First-principles data

At the r2SCAN+rVV10 level, the Co-Cu compound CoCu5 (Cmmm) shows a net magnetic moment of 0.29 μB/atom.